{"compound": "Ag2CaBaTe2F2", "space_group": "P4mm", "system": "pressurized to 3 GPa", "method": "r2SCAN", "unit-cell parameter a [Å]": 4.283, "unit-cell parameter c [Å]": 9.530, "crystal density [g/cm3]": 6.520, "nearest-neighbor distance averaged over all atoms [Å]": 2.659, "shortest F–neighbor distance in the first coordination shell [Å]": 2.406, "longest F bond length in the first coordination shell [Å]": 2.631}
{"compound": "PtRuSc2", "space_group": "P4/mmm", "system": "(100)-plane biaxial strain: +1%", "method": "HSE06", "computed energy gap [eV]": 0.00}
{"compound": "MoTi2B2", "space_group": "P4/mbm", "method": "LDA", "formation energy [eV atom⁻¹]": -0.75}
{"compound": "CoSrO6Br", "space_group": "P312", "system": "under uniaxial strain of -1% in the [0001] direction", "method": "r2SCAN", "remark": "without LO-TO splitting", "highest phonon wavenumber at q = 0 (without LO–TO splitting) [cm^-1]": 716}
{"compound": "Li4NI", "space_group": "R-3m", "method": "PET-MAD-S 1.6 (machine-learned potential)", "c44 [GPa]": 24.70, "ν_VRH": 0.241, "polycrystalline longitudinal sound velocity [km s⁻¹]": 4.755, "transverse sound velocity vt of the polycrystalline aggregate [km s⁻¹]": 2.777, "Debye temperature (elastic) [K]": 366.6}
{"compound": "ZnIn3", "space_group": "Pm-3m", "method": "PET-OMAD-S (machine-learned potential)", "remark": "without LO-TO splitting", "highest phonon wavenumber at q = 0 (without LO–TO splitting) [cm^-1]": 128}
{"compound": "L12 AgPt3", "system": "under uniaxial strain of +1% in the [110] direction", "method": "MN12-L", "remark": "doubtful", "density of states within about 0.2 eV of the Fermi energy [states/eV per atom]": 0.865}
{"compound": "InGa5P6", "space_group": "P3m1", "method": "r2SCAN", "crystal density [g/cm3]": 4.251, "nearest-neighbor distance averaged over all atoms [Å]": 2.378, "unit-cell parameter a [Å]": 3.893, "unit-cell parameter c [Å]": 19.32, "mean distance d_avg of the 4 nearest atoms from the P site [Å]": 2.396}
{"compound": "OsSi2", "space_group": "Fm-3m", "method": "r2SCAN", "density of states within about 0.2 eV of the Fermi energy [states/eV per atom]": 0.620, "mean magnitude of the group velocity on the Fermi surface [10⁵ m/s]": 6.869}
{"compound": "W2Ca3O9", "space_group": "R-3m", "method": "r2SCAN", "conduction-band effective mass [mₑ]": 0.68}
{"compound": "wurtzite-derived Mg2PN3", "system": "under uniaxial strain of -1% in the [001] direction", "method": "r2SCAN", "wavenumber of the lowest-lying optical phonon at the Brillouin zone centre (negative if imaginary) [cm^-1]": 245.1, "⟨ε∞⟩": 3.967, "direction-averaged n(0)": 1.992}
{"compound": "Cd3Te2Cl2", "space_group": "I213", "method": "r2SCAN", "wavenumber of the lowest-lying optical phonon at the Brillouin zone centre (negative if imaginary) [cm^-1]": 23.48, "⟨ε∞⟩": 5.593, "direction-averaged n(0)": 2.365, "birefringence (ne − no)": 0.000}